## NaRhCl₆ (R-3)
PBEsol results
formation energy: -0.74 eV per atom

## La₅Y₃Sb₈ (R-3m)
r2SCAN results
formation energy: -1.48 eV per atom

## TaSn2S6 (C2/m)
HSE06+D3(BJ) results
formation energy: -0.77 eV per atom

## CrAsSiO (Pmma)
r2SCAN results
remark: doubtful: it includes the strain energy of another functional's geometry
formation energy: -0.56 eV per atom

## SnPd₄In (Cmmm)
HSE06 results
formation energy: -0.65 eV per atom

## Fe₂Co₂Cu₅Au₃ (Cm)
HSE06 results
remark: doubtful: it includes the strain energy of another functional's geometry
formation energy: 0.06 eV per atom

## VCrPt₆ (P-6m2)
LDA results
remark: doubtful: it includes the strain energy of another functional's geometry
formation energy: -0.27 eV per atom

## TaFeNi₂ (P4/mmm)
PBEsol results
formation energy: -0.27 eV per atom

## Na₂TlPS₄ (I-42m)
SevenNet-l3i5 (machine-learned potential) results
formation energy: -0.73 eV per atom

## BeZnGe₂As₄ (I-42m)
r2SCAN results
formation energy: -0.23 eV per atom

## Mg₂Sc₃GaO₈ (R-3m)
optPBE-vdW results
remark: doubtful: it includes the strain energy of another functional's geometry
formation energy: -3.22 eV per atom

## Mg₂AlO₄ (I4/mmm)
SevenNet-l3i5 (machine-learned potential) results
formation energy: -2.26 eV per atom

## InGaTeS (Cm), Cm order with 50% unlike pairs
rev-vdW-DF2 results
formation energy: -0.39 eV per atom

## Ge₅Se₂I₆ (C2/m)
LDA results
remark: doubtful: it includes the strain energy of another functional's geometry
formation energy: -0.55 eV per atom

## TaMo2S5Te (P3m1)
HSE06+D3(BJ) results
remark: doubtful: it includes the strain energy of another functional's geometry
formation energy: -0.95 eV per atom

## niobium monosulfide (P4/nmm)
RPA@r2SCAN results
formation energy: -0.97 eV per atom

## TiNi₂Al (P4/mmm)
BEEF-vdW results
formation energy: -0.51 eV per atom

## MnGeO2 (Cmc21)
r2SCAN+rVV10 results
formation energy: -1.54 eV per atom

## AgGa₃AsPSe₂ (P1)
PBEsol results
formation energy: -0.37 eV per atom

## Fe₃Tl₂B₂ (Cmmm)
SCAN+rVV10 results
remark: doubtful: it includes the strain energy of another functional's geometry
formation energy: 0.28 eV per atom

## Au₆Cu₅ (Immm)
PBEsol results
formation energy: -0.02 eV per atom

## Ru₄Co₂MnNi (Amm2)
PET-OMat-S (machine-learned potential) results
formation energy: 0.06 eV per atom

## Pt2NiTi3 (R3m)
r2SCAN results
formation energy: -0.45 eV per atom

## GeSn₂S₄Se₂ (C2/m)
PET-MAD-S 1.6+D3(BJ) (machine-learned potential) results
formation energy: -0.45 eV per atom